{"formula": "triclinic C₁₈H₁₇F₃N₂", "sg": "P-1, No. 2", "xc": "r²SCAN+rVV10", "per-atom electron population of the occupied C(2p) states": 2.8, "normalized first moment of the occupied C 2p projected density of states about the VBM [eV]": -5.17, "per-atom electron population of the occupied H(1s) states": 0.7, "normalized first moment of the occupied H 1s projected density of states about the VBM [eV]": -6.01, "per-atom electron population of the occupied N(2p) states": 3.0, "normalized first moment of the occupied N 2p projected density of states about the VBM [eV]": -4.70}
{"formula": "tetragonal Ba₄ClSe₃", "sg": "I4/mmm, No. 139", "xc": "r²SCAN+rVV10", "Ba 5d PDOS at EF (states/eV/Ba atom)": 0.50, "Se 4p PDOS at EF (states/eV/Se atom)": 0.030, "Cl 3p PDOS at EF (states/eV/Cl atom)": 0.015}
{"formula": "orthorhombic InTh₂Zn₂", "sg": "Cmmm, No. 65", "xc": "DFT (r2SCAN)", "cell volume per atom [Å³ per atom]": 24.3}
{"formula": "tetragonal Al₄La₂PtZn₃", "sg": "P-4m2, No. 115", "xc": "DFT (r2SCAN)", "unscreened plasma frequency [eV]": 4.46, "rms band velocity at the Fermi level [×10⁵ m/s]": 6.14, "product of resistivity and mean free path [×10⁻¹⁶ Ω m²]": 16.3, "minimum unscreened plasma frequency [eV]": 4.04, "maximum plasma frequency [eV]": 4.65, "resistivity × MFP along the best axis [×10⁻¹⁶ Ω m²]": 15.4}
{"formula": "monoclinic Al₄Hf₃Pd₂", "sg": "C2/m, No. 12", "xc": "DFT (r2SCAN)", "unscreened Drude plasma energy [eV]": 3.23, "minimum unscreened plasma energy over polarizations [eV]": 2.81, "energy of the lowest plasmon mode [eV]": 15.89, "total solar absorptance of an opaque surface [%]": 46, "visible transmittance T_vis at a film thickness of 10 nm [%]": 27, "spectral width of the hyperbolic regime [eV]": 0.00}
{"formula": "orthorhombic Al₃Mo", "sg": "Immm, No. 71", "xc": "DFT (r2SCAN)", "Bader volume averaged over Mo sites [Å^3]": 26.4, "Bader volume averaged over Al sites [Å^3]": 11.2}
{"formula": "trigonal Ba₃Nb₂O₉Sn", "sg": "P-3m1, No. 164", "xc": "r²SCAN shifted to the HSE06 gap", "computed E_onset − Eg [eV]": 0.11, "direct absorption onset at α = 10 μm⁻¹ [eV]": 2.67, "direct absorption coefficient at 589 nm [per μm]": 0.65, "ideal solar cell efficiency for a 0.5 μm thick absorber with direct absorption only [%]": 18.1}
{"formula": "VBr2", "sg": "P-3m1", "xc": "r²SCAN+U+rVV10", "effective hole mass parallel to the ab plane [m_e]": 7.2, "hole effective mass along [001] [m_e]": 24}